Relaxed structures from a DFT study of interstitial H near the interface of amorphous La2O3 on amorphous SiO2

They can include metastable forms and reference structures, such as a clean host or a free molecule. Learned potentials proposed many of the starting structures, and made any amorphous part.

A periodic cell (HLa36O124Si35, charge +1), relaxed in r2SCAN:
196
Lattice="11 0 0 0 11 0 0 0 26.0342" pbc="T T T"
O 4.553 5.775 0.021
La 4.926 10.45 0.034
Si 1.365 3.895 0.074
O 5.724 8.099 0.272
O 0.941 8.205 0.343
La 1.351 0.859 0.454
O 7.421 10.834 0.572
O 9.982 0.439 0.807
La 8.731 2.978 0.758
O 2.744 3.352 0.819
O 0.127 3.31 0.944
La 10.341 6.448 0.888
O 3.04 10.438 1.08
La 2.817 7.062 1.37
O 6.076 3.263 1.538
O 8.784 5 2.174
O 5.407 10.581 2.438
La 7.278 9.001 2.459
O 0.912 6.121 2.587
O 9.569 8.38 2.618
O 8.602 2.039 2.848
La 6.468 5.315 2.764
O 1.318 0.916 2.93
O 4.119 5.761 2.931
La 10.077 0.031 3.271
La 2.747 3.866 3.276
La 6.359 1.562 3.407
O 2.711 8.314 3.401
La 3.172 10.616 3.441
O 6.446 7.479 3.999
O 4.04 2.232 4.13
La 9.681 3.949 4.171
La 0.254 7.616 4.226
O 7.942 10.296 4.367
O 6.957 3.993 4.534
O 1.034 3.717 4.836
O 10.168 1.695 5.006
La 4.065 7.176 4.953
O 0.355 9.882 4.987
O 3.627 4.972 5.638
O 10.018 5.815 5.635
La 1.308 1.54 5.681
O 6.238 1.322 5.809
O 3.065 10.732 5.981
O 1.847 7.401 6.144
La 7.512 8.484 6.053
La 5.337 3.491 6.175
La 8.501 1.004 6.39
La 1.475 5.132 6.761
O 5.366 8.165 6.78
La 1.419 9.477 7.11
La 5.012 10.736 7.402
O 8.758 3.059 7.598
O 7.454 10.32 7.574
O 1.572 2.761 7.669
O 10.634 0.236 7.818
La 8.855 5.595 7.805
O 8.893 7.912 7.885
O 6.27 4.949 8.052
O 5.036 2.027 8.285
O 10.957 5.194 8.611
O 3.086 9.751 8.707
O 2.949 5.339 8.879
La 4.893 6.686 8.972
La 10.623 2.662 9.114
La 9.281 9.857 9.197
La 7.055 2.942 9.281
H 4.428 9.302 9.344
La 3.173 2.887 9.391
O 5.364 9.105 9.66
O 8.876 1.349 10.087
O 8.518 4.571 10.139
La 1.207 5.979 10.465
O 0.217 8.846 10.583
O 1.128 3.65 10.723
O 2.453 1.188 10.896
La 2.482 9.815 10.958
O 6.093 6.589 11.123
O 3.168 7.324 11.137
O 4.116 3.79 11.528
O 8.427 9.81 11.465
O 6.491 2.406 11.581
La 6.319 8.842 11.768
La 8.001 5.348 12.146
La 8.491 1.153 12.285
Si 5.34 3.167 12.419
O 4.7 10.493 12.405
La 1.943 2.597 12.599
O 10.603 6.283 12.637
La 10.209 8.774 12.728
La 4.208 6.113 12.788
O 10.996 1.436 13.07
O 1.891 5.092 13.142
O 5.948 4.439 13.201
O 1.456 9.682 13.19
O 8.816 3.368 13.263
O 4.558 2.055 13.368
O 8.115 7.61 13.379
Si 4.671 0.444 13.689
Si 0.529 5.652 13.817
O 5.628 7.717 13.927
O 9.472 10.692 14.084
O 3.286 0.211 14.51
Si 10.574 0.788 14.511
O 6.061 0.272 14.558
Si 7.081 7.742 14.637
Si 2.007 10.204 14.604
Si 9.436 3.506 14.741
O 10.739 4.503 14.665
O 0.924 6.859 14.892
O 0.838 0.112 15.31
O 9.922 2.064 15.331
O 3.485 6.338 15.416
O 2.5 8.899 15.442
O 7.326 9.138 15.435
O 8.268 4.114 15.704
O 7.385 6.581 15.723
Si 2.197 7.352 15.764
Si 6.665 10.527 15.89
O 5.62 4.745 16.186
Si 7.213 5.131 16.391
Si 4.208 5.402 16.601
O 7.764 0.437 16.658
O 5.421 10.268 16.891
O 3.088 4.289 16.959
O 2.048 7.283 17.377
O 0.943 2.891 17.743
O 4.458 6.403 17.848
Si 8.25 1.158 18.021
O 7.568 5.164 17.982
O 9.86 1.336 18.115
O 7.531 2.599 18.186
Si 2.357 3.528 18.19
Si 3.31 7.418 18.409
Si 5.158 9.879 18.434
O 3.882 8.906 18.497
O 3.384 2.37 18.643
Si 10.724 2.547 18.763
O 9.73 3.826 18.928
Si 8.109 3.941 18.899
O 6.493 9.153 19.048
O 4.81 0.22 19.274
O 7.823 0.338 19.335
O 1.956 4.538 19.402
Si 3.745 1.302 19.799
O 2.862 6.941 19.859
Si 7.579 9.906 20.001
O 0.345 2.168 20.22
O 9.026 9.204 20.239
O 2.41 0.53 20.285
O 7.578 4.062 20.421
Si 2.509 5.53 20.55
O 4.388 2.161 21.021
Si 1.078 1.005 21.091
O 3.856 4.824 21.093
O 0.322 8.203 21.213
O 0.022 10.799 21.179
Si 10.241 9.401 21.322
O 6.813 10.121 21.404
O 1.49 5.928 21.757
Si 4.385 3.529 21.879
Si 7.434 3.81 22.002
Si 1.332 7.482 22.261
O 2.859 8.092 22.261
O 5.862 3.841 22.421
O 1.607 1.548 22.527
O 8.011 2.356 22.472
O 8.14 4.995 22.825
O 9.536 9.392 22.767
Si 6.303 10.079 22.901
O 4.751 9.683 23.127
O 3.468 3.344 23.206
Si 3.871 8.355 23.472
O 6.387 0.54 23.595
Si 2.434 2.185 23.77
O 4.911 7.178 23.836
O 0.815 7.768 23.767
O 7.166 9.018 23.764
Si 7.575 1.639 23.871
Si 8.749 8.692 23.962
O 8.989 7.116 24.053
Si 8.314 5.654 24.29
O 8.823 0.841 24.55
O 1.337 2.964 24.705
O 0.969 10.342 24.743
O 3.362 1.322 24.78
O 3.04 8.653 24.849
O 7.016 2.697 24.926
Si 1.335 8.825 24.95
O 6.87 5.923 25.026
O 9.236 4.871 25.312
Si 5.536 6.822 25.319
O 9.191 9.301 25.393
La 4.883 3.502 25.664
O 1.38 5.473 25.925
Si 8.855 10.834 25.871

A periodic cell (HLa36O124Si35, net moment 1 μB), relaxed in r2SCAN:
196
Lattice="11 0 0 0 11 0 0 0 26.0342" pbc="T T T"
O 4.555 5.764 0.027
Si 1.356 3.896 0.082
La 4.885 10.446 0.076
O 5.718 8.095 0.273
O 0.93 8.196 0.372
La 1.324 0.87 0.475
O 7.392 10.842 0.577
O 9.959 0.431 0.816
La 8.712 2.981 0.785
O 2.727 3.343 0.832
O 0.112 3.302 0.933
La 10.322 6.435 0.945
O 3 10.451 1.105
La 2.804 7.021 1.407
O 6.091 3.229 1.528
O 8.765 4.975 2.208
La 7.253 8.965 2.43
O 5.372 10.542 2.447
O 0.898 6.103 2.624
O 9.537 8.316 2.62
O 8.594 2.02 2.846
La 6.439 5.275 2.784
O 1.3 0.945 2.927
O 4.086 5.698 2.938
La 10.059 0.022 3.289
La 2.695 3.795 3.324
La 6.364 1.499 3.432
O 2.731 8.29 3.408
La 3.107 10.607 3.488
O 6.427 7.451 3.964
O 4.083 2.216 4.114
La 9.614 3.908 4.258
La 0.215 7.583 4.272
O 7.909 10.286 4.328
O 6.95 3.959 4.542
O 0.992 3.639 4.891
O 0.394 9.863 4.935
O 10.095 1.634 5.028
La 4.051 7.141 4.965
O 3.598 4.919 5.636
O 10.036 5.767 5.657
O 6.235 1.288 5.826
La 1.208 1.476 5.82
La 7.512 8.525 6.004
O 3.012 10.736 6.012
O 1.844 7.364 6.131
La 5.317 3.456 6.171
La 8.488 1.01 6.49
La 1.45 5.101 6.772
O 5.35 8.164 6.753
La 1.343 9.404 7.142
La 4.968 10.702 7.415
O 8.753 3.136 7.529
O 9.206 8.055 7.546
O 7.413 10.276 7.602
O 10.65 0.228 7.728
O 1.514 2.779 7.738
La 8.878 5.718 7.862
O 6.264 4.969 8.063
O 4.987 2.026 8.264
O 10.947 5.243 8.626
O 3.036 9.699 8.693
O 2.926 5.343 8.883
La 4.861 6.676 8.98
La 10.556 2.782 9.18
La 7.032 2.963 9.236
La 9.292 9.8 9.182
H 4.362 9.265 9.325
La 3.153 2.907 9.416
O 5.303 9.097 9.651
O 8.832 1.359 9.992
O 8.602 4.444 10.12
La 1.186 6.019 10.5
O 0.258 8.968 10.522
O 1.122 3.684 10.763
O 2.488 1.209 10.931
La 2.496 9.83 10.965
O 5.99 6.536 11.13
O 3.109 7.33 11.154
O 6.483 2.451 11.541
O 8.417 9.938 11.473
O 4.1 3.812 11.551
La 6.381 8.816 11.703
La 8.031 5.414 12.051
La 8.492 1.204 12.226
Si 5.35 3.2 12.416
O 4.783 10.502 12.385
La 1.965 2.615 12.63
O 10.647 6.305 12.675
La 10.168 8.784 12.653
La 4.216 6.13 12.795
O 10.99 1.463 13.033
O 8.83 3.437 13.239
O 5.96 4.462 13.206
O 1.912 5.085 13.216
O 1.439 9.652 13.183
O 4.59 2.065 13.361
O 8.119 7.633 13.394
Si 4.696 0.45 13.663
Si 0.547 5.667 13.865
O 5.63 7.757 13.912
O 9.461 10.713 14.053
O 3.28 0.213 14.439
Si 10.559 0.809 14.468
O 6.049 0.295 14.591
Si 7.074 7.764 14.634
Si 1.995 10.214 14.575
Si 9.427 3.538 14.724
O 10.733 4.531 14.71
O 0.938 6.866 14.949
O 0.839 0.15 15.267
O 9.905 2.082 15.297
O 3.508 6.388 15.455
O 2.492 8.94 15.463
O 7.322 9.147 15.459
O 8.255 4.117 15.708
O 7.359 6.596 15.725
Si 2.208 7.391 15.792
Si 6.655 10.534 15.901
O 5.613 4.754 16.213
Si 7.208 5.143 16.387
Si 4.21 5.43 16.624
O 7.751 0.438 16.686
O 5.409 10.268 16.905
O 3.079 4.322 16.974
O 2.061 7.324 17.407
O 0.947 2.902 17.753
O 4.46 6.41 17.892
Si 8.249 1.171 18.032
O 7.573 5.179 17.982
O 9.86 1.352 18.111
O 7.531 2.611 18.198
Si 2.356 3.55 18.2
Si 3.316 7.433 18.444
Si 5.164 9.895 18.45
O 3.896 8.917 18.552
O 3.389 2.396 18.652
Si 10.724 2.558 18.765
O 9.734 3.839 18.932
Si 8.111 3.958 18.9
O 6.506 9.179 19.06
O 4.818 0.244 19.279
O 7.843 0.363 19.363
O 1.946 4.55 19.419
Si 3.749 1.322 19.803
O 2.851 6.952 19.888
Si 7.582 9.931 20.022
O 0.338 2.173 20.225
O 2.411 0.548 20.282
O 9.023 9.218 20.265
O 7.587 4.077 20.425
Si 2.498 5.539 20.571
O 4.39 2.174 21.029
Si 1.081 1.015 21.095
O 3.845 4.832 21.111
O 0.308 8.204 21.241
O 0.031 10.802 21.188
Si 10.238 9.413 21.348
O 6.801 10.145 21.416
O 1.477 5.931 21.778
Si 4.386 3.539 21.892
Si 7.44 3.813 22.006
Si 1.318 7.484 22.29
O 2.841 8.1 22.281
O 5.867 3.859 22.416
O 1.611 1.557 22.529
O 8.002 2.351 22.468
O 8.155 4.987 22.835
O 9.535 9.418 22.792
Si 6.286 10.093 22.913
O 4.735 9.688 23.129
O 3.476 3.341 23.219
Si 3.855 8.364 23.491
O 6.365 0.555 23.603
Si 2.433 2.189 23.782
O 4.891 7.181 23.844
O 0.806 7.761 23.795
O 7.153 9.027 23.762
Si 7.562 1.646 23.876
O 8.977 7.125 24.028
Si 8.735 8.7 23.97
Si 8.314 5.661 24.296
O 8.803 0.834 24.553
O 1.335 2.978 24.701
O 3.35 1.318 24.79
O 0.948 10.334 24.763
O 7.014 2.718 24.917
O 3.03 8.662 24.869
O 6.864 5.934 25.013
Si 1.321 8.82 24.984
O 9.228 4.893 25.332
Si 5.526 6.818 25.323
O 9.159 9.297 25.411
La 4.874 3.484 25.697
O 1.373 5.473 25.944
Si 8.828 10.837 25.882

A periodic cell (HLa36O124Si35, charge +1), relaxed in r2SCAN:
196
Lattice="11 0 0 0 11 0 0 0 26.0342" pbc="T T T"
O 4.572 5.761 0.043
La 4.886 10.447 0.043
Si 1.351 3.882 0.064
O 5.718 8.097 0.275
O 0.927 8.183 0.343
La 1.315 0.856 0.458
O 7.394 10.823 0.576
O 9.956 0.417 0.82
La 8.704 2.968 0.755
O 2.723 3.342 0.824
O 0.106 3.295 0.92
La 10.319 6.424 0.883
O 3.003 10.452 1.093
La 2.796 7.023 1.373
O 6.078 3.24 1.525
O 8.755 4.983 2.178
La 7.237 8.978 2.441
O 5.374 10.558 2.443
O 0.89 6.097 2.583
O 9.525 8.359 2.609
La 6.427 5.29 2.747
O 8.581 2.029 2.841
O 1.282 0.935 2.95
O 4.076 5.711 2.937
La 10.035 0.022 3.285
La 2.68 3.81 3.299
La 6.337 1.53 3.412
O 2.7 8.294 3.392
La 3.118 10.613 3.458
O 6.408 7.462 3.996
O 4.064 2.235 4.106
La 9.597 3.916 4.2
La 0.208 7.593 4.208
O 7.898 10.27 4.386
O 6.943 3.994 4.533
O 0.96 3.664 4.868
La 4.024 7.134 4.94
O 10.061 1.653 5.043
O 0.335 9.854 4.955
O 3.564 4.923 5.631
O 9.982 5.806 5.647
O 6.219 1.322 5.815
La 1.184 1.504 5.774
La 7.454 8.496 6.028
O 2.988 10.747 5.987
O 1.815 7.366 6.104
La 5.306 3.476 6.157
La 8.429 0.983 6.466
La 1.419 5.121 6.75
O 5.308 8.164 6.779
La 1.364 9.418 7.096
La 4.856 10.709 7.463
O 8.71 3.086 7.587
O 1.481 2.79 7.726
O 7.365 10.28 7.665
O 10.627 0.176 7.76
La 8.818 5.628 7.794
O 8.895 7.94 7.842
O 6.239 4.981 8.082
O 4.98 2.042 8.279
O 10.927 5.268 8.634
O 3.027 9.751 8.666
O 2.919 5.407 8.873
H 6.537 9.375 8.886
La 4.875 6.781 8.976
La 10.556 2.791 9.194
La 9.345 9.839 9.203
La 7.004 2.966 9.268
La 3.146 2.958 9.382
O 5.842 9.102 9.534
O 8.869 1.337 10.063
O 8.563 4.516 10.14
La 1.227 6.067 10.44
O 0.269 8.769 10.548
O 1.131 3.71 10.74
O 2.498 1.231 10.892
La 2.571 9.839 10.89
O 3.307 7.401 11.072
O 6.143 6.586 11.152
O 4.145 3.808 11.528
O 8.507 9.8 11.47
O 6.522 2.43 11.577
La 6.408 8.828 11.801
La 8.032 5.335 12.141
La 8.508 1.149 12.267
O 4.78 10.512 12.345
Si 5.367 3.18 12.418
La 1.968 2.622 12.592
O 10.627 6.286 12.63
La 10.269 8.768 12.726
La 4.258 6.129 12.774
O 0.019 1.436 13.029
O 1.937 5.131 13.127
O 1.517 9.665 13.143
O 5.974 4.447 13.209
O 8.841 3.358 13.261
O 4.597 2.054 13.359
O 8.15 7.619 13.381
Si 4.726 0.439 13.648
Si 0.563 5.657 13.803
O 5.667 7.702 13.954
O 9.514 10.687 14.069
O 3.35 0.176 14.468
O 6.114 0.252 14.522
Si 10.617 0.786 14.477
O 10.785 4.488 14.636
Si 2.058 10.189 14.56
Si 9.477 3.497 14.732
Si 7.125 7.734 14.651
O 0.942 6.858 14.89
O 0.897 0.115 15.254
O 9.976 2.057 15.313
O 3.51 6.33 15.407
O 2.528 8.889 15.42
O 7.367 9.131 15.448
O 8.316 4.103 15.706
O 7.447 6.569 15.725
Si 2.224 7.346 15.755
Si 6.698 10.525 15.876
O 5.658 4.749 16.177
Si 7.253 5.121 16.389
O 7.788 0.443 16.646
Si 4.24 5.396 16.59
O 3.123 4.277 16.946
O 5.443 10.277 16.868
O 2.073 7.278 17.366
O 0.96 2.894 17.728
O 4.483 6.396 17.84
Si 8.272 1.154 18.015
O 7.597 5.157 17.982
O 9.882 1.333 18.107
O 7.553 2.594 18.181
Si 2.376 3.53 18.177
Si 3.335 7.413 18.399
Si 5.174 9.882 18.41
O 3.903 8.904 18.47
O 3.39 2.368 18.644
Si 10.748 2.544 18.754
O 9.752 3.82 18.93
Si 8.132 3.934 18.9
O 6.508 9.155 19.026
O 4.822 0.219 19.251
O 7.843 0.333 19.328
O 1.969 4.553 19.377
Si 3.755 1.292 19.791
O 2.893 6.943 19.854
Si 7.583 9.904 19.994
O 0.375 2.163 20.208
O 9.025 9.197 20.245
O 2.425 0.512 20.277
O 7.594 4.051 20.419
Si 2.519 5.532 20.538
O 4.397 2.146 21.017
Si 1.093 0.992 21.08
O 3.852 4.808 21.09
O 0.322 8.2 21.212
O 0.025 10.796 21.165
Si 10.242 9.399 21.323
O 6.798 10.118 21.388
O 1.494 5.928 21.739
Si 4.388 3.515 21.874
Si 7.44 3.802 21.999
Si 1.331 7.477 22.258
O 2.857 8.088 22.262
O 5.866 3.835 22.408
O 1.618 1.528 22.52
O 8.014 2.348 22.474
O 8.14 4.991 22.819
O 9.545 9.397 22.771
Si 6.3 10.067 22.891
O 4.748 9.672 23.128
O 3.477 3.322 23.204
Si 3.862 8.35 23.478
O 6.386 0.526 23.586
O 7.165 8.996 23.738
Si 2.437 2.168 23.767
O 4.891 7.165 23.849
O 0.816 7.756 23.765
Si 7.565 1.631 23.869
O 9.001 7.11 24.042
Si 8.749 8.684 23.954
Si 8.314 5.652 24.281
O 8.808 0.838 24.565
O 1.337 2.953 24.693
O 3.356 1.306 24.785
O 0.948 10.329 24.752
O 6.995 2.692 24.915
O 3.031 8.656 24.854
O 6.875 5.935 25.018
Si 1.322 8.813 24.955
O 9.226 4.862 25.307
Si 5.535 6.817 25.326
O 9.166 9.291 25.393
La 4.865 3.483 25.671
O 1.368 5.46 25.914
Si 8.83 10.822 25.878

A periodic cell (HLa36O124Si35, charge +1), relaxed in r2SCAN:
196
Lattice="11 0 0 0 11 0 0 0 26.0342" pbc="T T T"
O 4.582 5.757 0.043
La 4.898 10.44 0.047
Si 1.361 3.882 0.064
O 5.728 8.092 0.278
O 0.94 8.184 0.345
La 1.332 0.852 0.463
O 7.407 10.82 0.582
La 8.72 2.967 0.75
O 9.97 0.424 0.812
O 2.734 3.338 0.818
O 0.12 3.299 0.93
La 10.33 6.425 0.878
O 3.018 10.446 1.103
La 2.812 7.024 1.374
O 6.076 3.235 1.524
O 8.763 4.976 2.171
La 7.242 8.962 2.445
O 5.381 10.542 2.441
O 0.908 6.096 2.575
O 9.531 8.338 2.592
O 8.585 2.023 2.835
La 6.438 5.281 2.754
O 1.294 0.908 2.946
O 4.09 5.713 2.942
La 10.043 0.007 3.273
La 2.687 3.806 3.287
La 6.339 1.523 3.388
O 2.735 8.29 3.399
La 3.14 10.606 3.469
O 6.412 7.453 4.011
O 4.037 2.194 4.094
La 9.615 3.902 4.183
La 0.217 7.587 4.196
O 7.918 10.258 4.363
O 6.927 3.969 4.532
O 0.961 3.65 4.833
La 4.042 7.117 4.944
O 10.082 1.639 5.023
O 0.334 9.836 4.951
O 3.56 4.911 5.614
O 9.983 5.789 5.638
La 1.211 1.46 5.744
O 6.208 1.296 5.778
La 7.515 8.481 6.035
La 5.281 3.429 6.147
O 1.821 7.337 6.068
O 2.98 10.716 6.068
La 8.411 1 6.41
La 1.394 5.102 6.706
O 5.38 8.12 6.874
La 1.36 9.356 7.117
La 4.93 10.61 7.519
O 8.698 3.091 7.58
O 7.434 10.263 7.575
O 1.532 2.777 7.665
O 10.654 0.25 7.793
La 8.809 5.613 7.794
O 8.974 7.93 7.827
O 6.12 4.927 8.09
O 5.013 1.98 8.276
O 10.904 5.208 8.599
O 3.079 9.268 8.614
O 2.886 5.402 8.831
La 4.737 6.768 8.919
La 10.592 2.691 9.096
La 9.304 9.862 9.168
La 3.182 2.958 9.319
La 6.996 2.966 9.261
O 5.382 10.051 9.945
O 8.873 1.351 10.048
O 8.491 4.586 10.127
La 1.176 6.029 10.418
H 5.355 10.896 10.419
O 0.272 8.751 10.533
O 1.139 3.655 10.68
O 2.556 1.173 10.769
La 2.675 9.771 10.831
O 6.133 6.766 11.04
O 3.245 7.313 11.092
O 8.52 9.807 11.448
O 4.15 3.794 11.479
O 6.474 2.326 11.556
La 6.415 8.883 11.844
La 8.052 5.399 12.119
La 8.527 1.171 12.248
Si 5.364 3.161 12.377
La 1.985 2.565 12.505
O 4.76 10.508 12.515
O 10.644 6.277 12.599
La 10.32 8.794 12.681
La 4.243 6.112 12.759
O 0.026 1.456 13.029
O 6.007 4.456 13.098
O 1.931 5.075 13.116
O 1.576 9.747 13.099
O 8.841 3.399 13.229
O 4.572 2.103 13.377
O 8.193 7.642 13.392
Si 4.708 0.502 13.758
Si 0.569 5.644 13.784
O 5.703 7.655 13.924
O 9.498 10.706 14.03
Si 10.6 0.797 14.466
O 3.319 0.27 14.57
O 6.1 0.372 14.625
O 10.762 4.519 14.645
Si 7.149 7.742 14.646
Si 2.061 10.23 14.551
Si 9.462 3.519 14.71
O 0.964 6.869 14.842
O 0.854 0.093 15.252
O 9.947 2.071 15.289
O 3.515 6.342 15.386
O 2.537 8.906 15.376
O 7.332 9.167 15.402
O 8.295 4.117 15.683
O 7.469 6.603 15.749
Si 2.231 7.366 15.723
Si 6.7 10.552 15.909
O 5.661 4.781 16.148
Si 7.256 5.142 16.384
Si 4.241 5.416 16.575
O 7.826 0.411 16.688
O 3.133 4.293 16.942
O 5.453 10.279 16.901
O 2.078 7.307 17.336
O 0.97 2.904 17.729
O 4.482 6.418 17.823
Si 8.294 1.152 18.043
O 7.592 5.154 17.978
O 9.902 1.339 18.124
O 7.567 2.591 18.185
Si 2.392 3.533 18.17
Si 3.329 7.428 18.385
Si 5.18 9.886 18.439
O 3.903 8.915 18.49
O 3.406 2.364 18.624
Si 10.761 2.56 18.761
O 9.759 3.833 18.926
Si 8.136 3.936 18.898
O 6.517 9.161 19.049
O 4.833 0.224 19.281
O 7.862 0.344 19.363
O 1.99 4.542 19.381
Si 3.758 1.304 19.79
O 2.874 6.946 19.832
Si 7.596 9.908 20.013
O 0.382 2.184 20.218
O 2.424 0.527 20.271
O 9.037 9.195 20.253
O 7.598 4.052 20.417
Si 2.524 5.539 20.534
O 4.387 2.172 21.012
Si 1.096 1.005 21.082
O 3.864 4.837 21.1
O 0.34 8.214 21.215
O 0.026 10.809 21.166
Si 10.255 9.408 21.328
O 6.815 10.12 21.407
O 1.494 5.931 21.732
Si 4.389 3.535 21.877
Si 7.443 3.802 21.998
Si 1.342 7.479 22.258
O 2.873 8.077 22.263
O 5.87 3.84 22.411
O 1.626 1.53 22.523
O 8.013 2.346 22.471
O 8.148 4.99 22.817
O 9.556 9.4 22.777
Si 6.308 10.068 22.905
O 4.758 9.667 23.135
O 3.476 3.335 23.205
Si 3.876 8.341 23.481
O 6.385 0.53 23.598
Si 2.443 2.173 23.769
O 4.907 7.16 23.85
O 0.827 7.756 23.766
O 7.176 9.002 23.753
Si 7.57 1.632 23.87
O 9.009 7.109 24.04
Si 8.761 8.685 23.958
Si 8.326 5.65 24.28
O 8.812 0.833 24.561
O 1.339 2.951 24.695
O 3.367 1.313 24.783
O 0.968 10.329 24.753
O 7.01 2.697 24.916
O 3.044 8.647 24.857
O 6.889 5.93 25.022
Si 1.336 8.811 24.957
O 9.242 4.86 25.3
Si 5.548 6.811 25.328
O 9.183 9.29 25.397
La 4.874 3.481 25.664
O 1.38 5.459 25.91
Si 8.84 10.821 25.879

A periodic cell (HLa36O124Si35, charge +1), relaxed in r2SCAN:
196
Lattice="11 0 0 0 11 0 0 0 26.0342" pbc="T T T"
Si 1.464 3.85 0.037
La 4.894 10.454 0.018
O 4.688 5.751 0.085
O 5.759 8.116 0.27
O 0.951 8.13 0.358
La 1.377 0.816 0.488
O 7.432 10.883 0.576
La 8.769 2.971 0.671
O 10.004 0.453 0.792
O 2.796 3.257 0.814
La 10.492 6.233 0.781
O 0.163 3.441 0.914
O 3.033 10.383 1.111
La 2.907 7.074 1.385
O 6.151 3.221 1.468
O 8.815 5.019 2.089
O 5.395 10.634 2.401
O 1.011 6.064 2.549
La 7.239 9.045 2.455
O 8.656 2.076 2.748
La 6.497 5.318 2.696
O 9.498 8.61 2.836
O 1.365 0.946 2.946
O 4.159 5.708 2.918
La 6.439 1.587 3.238
La 10.057 0.038 3.302
La 2.722 3.831 3.296
O 2.799 8.319 3.385
La 3.183 10.636 3.515
O 6.465 7.449 3.934
O 4.21 2.204 4.138
La 9.701 3.921 4.146
La 0.28 7.626 4.163
O 7.761 10.537 4.377
O 6.994 3.896 4.463
O 1.019 3.63 4.819
O 0.39 9.889 4.943
O 10.078 1.693 5.02
La 4.095 7.154 4.958
O 3.518 4.963 5.522
O 10.075 5.808 5.563
La 1.216 1.456 5.794
La 5.255 3.493 6.027
O 1.848 7.38 6.016
La 7.64 8.488 6.004
O 3.045 10.697 6.098
La 8.441 1.062 6.487
La 1.433 5.145 6.714
O 5.513 8.029 6.79
O 6.188 1.611 6.932
La 1.407 9.366 7.113
O 7.56 10.192 7.52
O 1.695 2.816 7.644
O 8.864 3.136 7.603
O 9.151 7.939 7.75
O 10.691 0.348 7.759
La 8.936 5.598 7.809
La 5.068 10.407 7.777
O 5.375 4.23 8.299
O 10.911 5.179 8.601
O 3.051 9.178 8.674
O 2.74 5.568 8.842
La 10.735 2.602 9.098
La 4.629 6.994 9.14
La 6.985 2.8 9.199
La 9.339 9.832 9.191
La 3.305 3.19 9.33
O 4.974 1.25 9.446
O 5.605 9.097 9.686
O 8.94 1.342 10.05
O 8.237 4.732 9.972
H 4.812 0.928 10.345
La 1.138 6.085 10.466
O 0.225 8.801 10.541
O 1.222 3.723 10.639
O 2.354 1.188 10.759
La 2.526 9.823 10.869
O 5.97 6.627 11.208
O 3.145 7.357 11.152
O 8.517 9.823 11.437
O 6.563 2.52 11.616
O 4.117 3.804 11.569
La 6.349 8.903 11.754
La 7.9 5.354 12.072
La 8.53 1.178 12.253
O 4.715 10.608 12.309
Si 5.366 3.213 12.448
La 1.978 2.581 12.487
O 10.594 6.299 12.631
La 10.223 8.778 12.729
La 4.199 6.153 12.841
O 10.995 1.471 13.016
O 1.87 5.086 13.144
O 1.506 9.696 13.13
O 8.849 3.414 13.209
O 5.929 4.49 13.255
O 8.107 7.601 13.348
O 4.604 2.081 13.387
Si 4.705 0.466 13.659
Si 0.515 5.66 13.813
O 5.615 7.755 13.968
O 9.5 10.712 14.055
O 3.338 0.19 14.486
O 6.096 0.231 14.513
Si 10.597 0.821 14.463
Si 7.09 7.74 14.619
Si 2.034 10.216 14.554
Si 9.43 3.531 14.704
O 10.708 4.552 14.695
O 0.917 6.881 14.88
O 0.876 0.152 15.242
O 9.928 2.084 15.285
O 3.472 6.36 15.429
O 2.479 8.918 15.432
O 7.389 9.126 15.425
O 8.23 4.079 15.667
O 7.396 6.57 15.701
Si 2.18 7.374 15.763
Si 6.689 10.5 15.86
O 5.605 4.755 16.182
Si 7.205 5.121 16.358
O 7.763 0.422 16.65
Si 4.197 5.412 16.598
O 5.432 10.226 16.847
O 3.075 4.296 16.945
O 2.037 7.306 17.379
O 0.942 2.885 17.732
O 4.442 6.396 17.86
Si 8.257 1.137 18.009
O 7.576 5.145 17.95
O 9.867 1.323 18.097
O 7.532 2.574 18.178
Si 2.355 3.526 18.171
Si 3.3 7.42 18.411
Si 5.171 9.864 18.396
O 3.889 8.903 18.502
O 3.39 2.372 18.617
Si 10.727 2.534 18.75
O 9.728 3.806 18.93
Si 8.106 3.926 18.872
O 6.508 9.139 19.012
O 4.834 0.221 19.218
O 7.852 0.313 19.333
O 1.957 4.529 19.393
Si 3.764 1.292 19.755
O 2.853 6.936 19.863
Si 7.584 9.879 19.983
O 2.433 0.514 20.246
O 0.361 2.151 20.205
O 9.024 9.168 20.251
O 7.555 4.057 20.388
Si 2.506 5.517 20.544
O 4.405 2.143 20.988
Si 1.1 0.976 21.053
O 3.845 4.803 21.102
O 0.043 10.771 21.127
O 0.328 8.181 21.236
Si 10.251 9.386 21.316
O 6.79 10.078 21.377
O 1.491 5.905 21.759
Si 4.389 3.499 21.86
Si 7.432 3.812 21.967
Si 1.341 7.454 22.273
O 2.874 8.055 22.284
O 8.03 2.366 22.443
O 5.863 3.823 22.409
O 1.629 1.484 22.507
O 8.124 5.026 22.763
O 9.567 9.428 22.773
Si 6.316 10.045 22.885
O 3.49 3.274 23.197
O 4.769 9.646 23.157
Si 3.886 8.316 23.494
O 6.418 0.516 23.557
O 7.191 8.984 23.736
Si 7.589 1.631 23.831
Si 2.462 2.103 23.752
O 0.831 7.731 23.784
O 4.923 7.136 23.866
O 9.056 7.124 24.012
Si 8.78 8.698 23.951
Si 8.362 5.667 24.223
O 8.836 0.856 24.542
O 1.373 2.88 24.704
O 3.391 1.24 24.761
O 0.982 10.295 24.786
O 7.016 2.694 24.875
O 3.055 8.615 24.873
O 6.957 5.959 25.018
Si 1.347 8.777 24.976
O 9.301 4.827 25.185
Si 5.607 6.822 25.333
O 9.178 9.31 25.395
La 4.91 3.494 25.613
O 1.567 5.42 25.833
Si 8.865 10.849 25.867
